Task: estimate the MACE-MPA-0+D3(BJ) (machine-learned potential) result for Sn<sub>In</sub> in ordered Sc<sub>0.25</sub>In<sub>0.25</sub>Al<sub>0.5</sub>N (I-4) (1-in-4 doping, with -1% equibiaxial strain parallel to (001)).
Answer: substitution energy 0.18 eV

Q: What does DFT-PBEsol give for matlockite-type BaHCl(100) (slab thickness = 8.7 Å)?
A: The CBM depth below vacuum is 1.29 eV.

Q: What does DFT-PBEsol give for TaNb2WO8 (Cmm2)?
A: The DOS within ~0.4 eV of E<sub>F</sub> is 0.409 states/eV per atom.

Q: What does RPBE give for HfZr3CN3 (I4mm)?
A: The DOS within ~0.4 eV of E<sub>F</sub> is 0.267 states/eV per atom.

Q: What does DFT-PBE give for a slab cut parallel to the (001) plane of Pd (ca. 10 Å thick, outermost palladium exchanged for copper)?
A: The DOS within ~0.2 eV of E<sub>F</sub> is 1.152 states/eV per atom.

Q: What does DFT-PBEsol give for Cs2PbGeI2Br4 (I4/mmm) (remark: doubtful: the cell and its end members may not have kept one structure)?
A: The energy relative to the composition-weighted average of Cs<sub>2</sub>PbGeI<sub>6</sub> and Cs<sub>2</sub>PbGeBr<sub>6</sub> in their Fm-3m forms is 6.182 meV per atom.

Q: What does DFT-PBEsol give for Co1 Ni1 Pd2 Si8 (Pmmm)?
A: The cell volume per atom is 14.2 Å^3/atom.

Task: estimate the DFT-r2SCAN result for As1 Ga5 In1 Sb5 (Cm).
Answer: cell volume per atom 28.8 Å^3/atom

Q: What does HSEsol give for a freestanding sheet of ordered Sn<sub>0.5</sub>Ge<sub>1.5</sub>NBr (remark: doubtful: it includes the strain energy of another functional's geometry)?
A: The mixing enthalpy ΔH<sub>mix</sub> with respect to Sn<sub>2</sub>NBr and Ge<sub>2</sub>NBr in the same 2D structure is 19.85 meV per atom.

Q: What does DFT-PBE give for rhombohedral V<sub>2</sub>O<sub>3</sub>(0001) (slab thickness = 9.6 Å)?
A: The workfunction is 3.27 eV.
As measured, V2O3 (R-3c) has a work function of 4.9 eV (photoemission spectroscopy).

Task: estimate the PW91 result for Cu2 Nb1 Ti1 (P2/m).
Answer: DOS within ~0.2 eV of E<sub>F</sub> 0.821 states/eV per atom

Q: What does rev-vdW-DF2 give for a freestanding sheet of Se1 Te1 W1 (P-3m1) (1L nanosheet)?
A: The average nearest-neighbor distance is 2.614 Å, the thickness between the outermost atoms is 3.510 Å and the lattice parameter a is 3.415 Å.